DFT results

Within DFT-r2SCAN, Sc<sub>7</sub>CuS<sub>5</sub> (Cmcm, no. 63) is found to have a density of electronic states at ε<sub>F</sub> of 0.56 per eV per atom.
Within DFT-r2SCAN, Mg5IrPt4 (P4/mmm) is found to have a density of electronic states at ε<sub>F</sub> of 0.30 per eV per atom.
ordered Mg<sub>0.5</sub>Zn<sub>0.5</sub>Ag (Imm2, no. 44) was studied in DFT-r2SCAN, where its density of electronic states at ε<sub>F</sub> equals 0.21 per eV per atom.
Al<sub>2</sub>PdIrFe<sub>2</sub>Ti<sub>2</sub> (P-4m2, no. 115) was studied in DFT-r2SCAN, where its density of electronic states at ε<sub>F</sub> equals 0.34 per eV per atom.
Within DFT-r2SCAN, PtMg<sub>3</sub>Y<sub>4</sub> (P4/mmm, no. 123) is found to have a density of electronic states at ε<sub>F</sub> of 0.69 per eV per atom.
Y3IrAl3Sn2 (P-62m) was studied in DFT-r2SCAN, where its density of electronic states at ε<sub>F</sub> equals 0.24 per eV per atom.
Al<sub>6</sub>RuNi<sub>5</sub> (Cmmm, no. 65) was studied in DFT-r2SCAN, where its density of electronic states at ε<sub>F</sub> equals 0.44 per eV per atom.
Al<sub>3</sub>Pt<sub>4</sub>Ca<sub>2</sub> (Cmce, no. 64) was studied in DFT-r2SCAN, where its density of electronic states at ε<sub>F</sub> equals 0.34 per eV per atom.
BiLa<sub>3</sub>PN (P2<sub>1</sub>/m, no. 11) was studied in r2SCAN+rVV10, where its density of electronic states at ε<sub>F</sub> equals 0.034 per eV per atom.
Within DFT-r2SCAN, Pt3Sb (I4/mmm) is found to have a density of electronic states at ε<sub>F</sub> of 0.13 per eV per atom.
CaCuZnGa2 (I-4m2) was studied in DFT-r2SCAN, where its density of electronic states at ε<sub>F</sub> equals 0.39 per eV per atom.
Within DFT-r2SCAN, PtRu<sub>2</sub>Zr<sub>3</sub> (P4/mmm, no. 123) is found to have a density of electronic states at ε<sub>F</sub> of 0.64 per eV per atom.
HfPu<sub>2</sub>Na<sub>3</sub>Se<sub>6</sub> (C2/m, no. 12) was studied in r2SCAN+rVV10, where its density of electronic states at ε<sub>F</sub> equals 0.52 per eV per atom.
vacancy-ordered double perovskite CrCs<sub>2</sub>I<sub>6</sub> was studied in r2SCAN+U+rVV10, where its density of electronic states at ε<sub>F</sub> equals 0.87 per eV per atom.
Within DFT-r2SCAN, Ba4InIr3O12 (C2/m) is found to have a density of electronic states at ε<sub>F</sub> of 0.29 per eV per atom.
Within DFT-r2SCAN, AuRh<sub>3</sub>La<sub>4</sub> (Pmm2, no. 25) is found to have a density of electronic states at ε<sub>F</sub> of 0.58 per eV per atom.
VS<sub>2</sub> (vanadium disulfide) (R-3m, no. 166) was studied in r2SCAN+rVV10, where its density of electronic states at ε<sub>F</sub> equals 0.16 per eV per atom.
Within DFT-r2SCAN, Rh<sub>12</sub>Zr<sub>4</sub>P (Im-3m, no. 229) is found to have a density of electronic states at ε<sub>F</sub> of 0.76 per eV per atom.
La2RhIn3 (Pmm2) was studied in DFT-r2SCAN, where its density of electronic states at ε<sub>F</sub> equals 0.70 per eV per atom.
Within DFT-r2SCAN, Ta2WCr (Fm-3m) is found to have a density of electronic states at ε<sub>F</sub> of 0.88 per eV per atom.
In<sub>5</sub>Au<sub>3</sub>Ba<sub>2</sub> (Ibam, no. 72) was studied in DFT-r2SCAN, where its density of electronic states at ε<sub>F</sub> equals 0.50 per eV per atom.
Within DFT-r2SCAN, In<sub>2</sub>ScLa<sub>8</sub> (Immm, no. 71) is found to have a density of electronic states at ε<sub>F</sub> of 1.03 per eV per atom.
Within DFT-r2SCAN, Ir<sub>2</sub>Rh<sub>9</sub>Fe (P4/mmm, no. 123) is found to have a density of electronic states at ε<sub>F</sub> of 1.00 per eV per atom.
Within DFT-r2SCAN, SnFeCu<sub>6</sub>S<sub>8</sub> (F-43m, no. 216) is found to have a density of electronic states at ε<sub>F</sub> of 0.56 per eV per atom.
Within r2SCAN+rVV10, Ag<sub>4</sub>RbBr<sub>7</sub> (Immm, no. 71) is found to have a density of electronic states at ε<sub>F</sub> of 0.43 per eV per atom.
Ga<sub>2</sub>AuNiLa (P4/nmm, no. 129) was studied in DFT-r2SCAN, where its density of electronic states at ε<sub>F</sub> equals 0.61 per eV per atom.
InCo<sub>4</sub>Zr (F-43m, no. 216) was studied in DFT-r2SCAN, where its density of electronic states at ε<sub>F</sub> equals 1.37 per eV per atom.
Within DFT-r2SCAN, Sc3SiSe2 (Immm) is found to have a density of electronic states at ε<sub>F</sub> of 0.32 per eV per atom.
SnLiRbSb<sub>2</sub> (I-4m2, no. 119) was studied in r2SCAN+rVV10, where its density of electronic states at ε<sub>F</sub> equals 0.017 per eV per atom.
Within DFT-r2SCAN, Y2Ga3 (Cmcm) is found to have a density of electronic states at ε<sub>F</sub> of 0.42 per eV per atom.
Within DFT-r2SCAN, Ir<sub>2</sub>Ni<sub>5</sub>Cr<sub>2</sub> (P-1, no. 2) is found to have a density of electronic states at ε<sub>F</sub> of 0.99 per eV per atom.
Within DFT-r2SCAN, GaLa<sub>8</sub>Ge<sub>2</sub> (C2/m, no. 12) is found to have a density of electronic states at ε<sub>F</sub> of 0.88 per eV per atom.